{"formula": "LaNbO4", "sg": "I41/a", "case": "+1.6% biaxial strain in the (001) plane, other dimensions held", "xc": "TM", "energy relative to the unstrained structure [meV/atom]": 5.935, "mean in-plane normal stress in the tension-positive convention [GPa]": 4.586}